Crystal & Symmetry & System & Method & Remark & Result \\
\hline
KAuTe5 & Ibam & - & r2SCAN+D3(BJ) & doubtful: it includes the strain energy of another functional's geometry & formation energy per atom -0.28 eV atom⁻¹ \\
Pt$_{3}$Sb$_{2}$Se$_{2}$ & I2$_{1}$3, #199 & - & r2SCAN & - & DOS near E$_{F}$ (about ±0.4 eV) 0.283 states/eV per atom \\
MoO$_{10}$V$_{2}$W & - & 2D form, +1% biaxial strain in its plane & PBE & - & ionization potential (IP) 5.61 eV \\
Ni$_{3}$Sb$_{2}$Sn$_{2}$ & Cm, #8 & -1.5% biaxial strain in the (001) plane & PBEsol & - & longest Ni bond length in the first coordination shell 2.819 Å; out-of-plane strain normal to (001) 1.526 % \\
KMgYN2 & P-4m2 & at 4 GPa & PBEsol & without LO-TO splitting & top zone-centre optical mode 542 cm^-1 \\
HfZr2N3 & P2/m & - & PBE & - & cell volume per atom 12.0 Å³/atom \\
PtS$_{4}$Zr & P2/m, #10 & - & PET-OMAD-S+D3(BJ) (machine-learned potential) & - & Voigt–Reuss–Hill shear modulus 29.65 GPa; Hill-averaged Young's modulus 75.03 GPa; ν$_{H}$ 0.266 \\
WMoN2 & P3m1 & +3% biaxial strain in the (10-10) plane, other dimensions held & PBE & doubtful: the average over energy may be far from the value at the Fermi level itself, and can even change the other way & DOS near E$_{F}$ (about ±0.2 eV) 0.754 states/eV per atom \\
BaFe$_{2}$LaO$_{6}$ & Fm$\bar{3}$m, #225 & spins ferromagnetic & LAK & - & calculated electronic band gap 0.00 eV \\
Al$_{2}$AsP & R3m, #160 & +2.4% biaxial strain in the (0001) plane & PBEsol & - & elastic strain energy 12.70 meV atom⁻¹; average in-plane stress (tensile positive) 3.836 GPa \\
In$_{3}$Ni & Immm, #71 & - & LDA & - & formation energy per atom -0.07 eV atom⁻¹ \\
NaRb$_{5}$Se$_{3}$ & P$\bar{6}$2m, #189 & - & PBEsol & - & unit cell dimension a 9.198 Å; c-axis lattice parameter 4.896 Å; density 3.181 g/cm^3; mean nearest-neighbour distance 3.136 Å \\
Si$_{3}$Sn & P$\bar{4}$m2, #115 & +1.8% shear strain between [100] and [001] & PBE & - & elastic strain energy 1.357 meV atom⁻¹; shear stress 1.011 GPa \\
InAl3N4 & Cm & +1% uniaxial strain along [001] & PBE+D3(BJ) & - & electron effective mass 0.24 m_0 \\
B$_{4}$LaRu$_{6}$Th & P6/mmm, #191 & -3% biaxial strain in the (10-10) plane, other dimensions held & r2SCAN & - & mean nearest-neighbour distance 2.294 Å; shortest Ru–neighbor distance in the first coordination shell 2.159 Å; longest Ru bond length in the first coordination shell 2.169 Å \\
rutile tellurium(IV) oxide & - & - & PBE+D3(BJ) & doubtful & DOS near E$_{F}$ (about ±0.2 eV) 0.043 states/eV per atom \\